DFT results

According to RPBE, Re at the (10-12)[1-210] symmetric tilt grain boundary in hcp Ru (one solute atom per 0.69 nm²) (remark: the same calculation in r2SCAN missed its lab check) has a minimum segregation energy over all sites, relative to a substitutional site in bulk Ru (negative if bound) of -0.05 eV.